Compound, Case, Method, Remark, Segregation energy from a substitutional site in bulk NiAl (negative if bound) [eV]
Zn substituting for Al at the Σ3 (111)[1-10] symmetric tilt grain boundary in CsCl-type NiAl, "substituting on the most compressed Al site, one solute atom per 0.57 nm²", r2SCAN, not checked against measurements, 0.01